Calculated properties

| formula | case | theory | remark | result |
|---|---|---|---|---|
| bare monoclinic HfO2(001) | surface Hf atom (bonded to 6 O and H; 1.0 Å below the adsorbate-free surface's top heavy atom) beside reacted Si2H6 (split into H5Si2 (on Hf and O) and H (on Hf)), coverage 0.95 per nm² | HSE06 ΔSCF on r2SCAN+rVV10 geometries | its lab check passed, but had no case like this; the surface is metastable, as it has a lower form; other products may be lower; less sure for a transition metal in a compound | core-level Hf 4f7/2 binding-energy shift (relative to the substrate's own line) -0.24 eV |
| ZB GaAs | complex of boron at the gallium position and magnesium at the gallium position (BGa–MgGa), charge -1, atom: B with 4 As at 2.13 to 2.18 Å, part of the defect | HSE06 ΔSCF on r2SCAN geometries | such values missed their lab check, which had only other elements; one k-point can split like atoms by about 0.3 eV | core-level B 1s binding-energy shift (relative to B on Ga's site at charge 0) -0.30 eV |
| heavily rhenium-doped β-Ga2O3 (C2/m) with dopants occupying 4.17% of the gallium sites (1.6×10²¹ atoms/cm³) | neutral charge state, periodic dopant images, 6 O nearest neighbours, cell held at the pristine r2SCAN lattice, point symmetry m (Cs) | DFT (r2SCAN) | the same calculation in HSE06 missed its lab check; dopant states pin the Fermi level, so the carrier count is an estimate | change from spin-orbit coupling in the optical effective mass (undoped host with as many electrons in rigid bands) 0.0 % |
| bare (101) surface of anatase TiO2 | surface Ti atom (bonded to 5 O, and to Cl of the adsorbate; 0.8 Å below the adsorbate-free surface's top heavy atom; one of 2 alike) beside reacted SiHCl3 (split into Cl2HSi (on O and Ti) and Cl (on Ti)), surface coverage 0.86 nm⁻² | r2SCAN ΔSCF on r2SCAN+rVV10 geometries | its lab check passed, but had no case like this; other products may be lower; less sure for a transition metal in a compound | core-level Ti 2p3/2 binding-energy shift (relative to the substrate's own line) -0.16 eV; initial-state part of the Ti 2p3/2 shift (relative to the substrate's own line) -0.35 eV; final-state (screening) part of the Ti 2p3/2 shift (relative to the substrate's own line) 0.19 eV |
| α-AlF3(01-12) at its sixfold-coordinated site | reaction Al* + F* + HCl(g) → AlCl* + HF(g) at a top Al atom (originally bonded to 6 F), 1.92 nm² surface cell | ωB97M-V//r2SCAN+rVV10 | not checked against measurements | reaction energy of the ligand's uptake 0.31 eV |
| the reaction CoCl2* + H* → CoCl* + HCl* on Co/Si-terminated CoSi(100) precovered with 15.4 H per nm² | 1.17 nm² cell | harmonic transition-state theory on r2SCAN+rVV10//rev-vdW-DF2 | the same calculation in rev-vdW-DF2 missed its lab check on clean surfaces' barriers; the energy of spin polarization is rev-vdW-DF2's; the program warned about an electronic state; no saddle, and the path may rise further; the slab's lower magnetic state isn't used | log10 of the backward rate constant in s⁻¹ (300 °C, per site at unit coverages) 4.7 |
| reaction Ti(CH3)Cl3* → Ti(CH3)Cl2* + Cl* on Al-terminated γ-TiAl(110) precovered with 17.5 Al per nm² | surface cell area 1.37 nm² | optB88-vdW//rev-vdW-DF2 | the same calculation in rev-vdW-DF2 missed its lab check on clean surfaces' barriers; DFT didn't follow the whole path | activation barrier from the adsorbed reactant 0.12 eV; energy of the transition state relative to the gas-phase reactant -0.45 eV |
| 2×1-reconstructed Si(100) surface with each dimer atom capped by a single hydrogen atom | reaction Si-H* + SiH2Me2 → Si-SiHMe2* + H2 (ligand exchange on a hydrogen-ended surface), 1.18 nm² supercell | HSE06-D3(BJ)//r2SCAN+rVV10 with a CCSD(T) cluster correction | not checked against measurements | activation barrier (from the adsorbed state) 2.62 eV; transition-state energy (relative to the separated reactants) 2.27 eV; reverse barrier (from the adsorbed products) 2.56 eV; overall barrier (largest rise from any state to a later one, desorption included) 2.62 eV |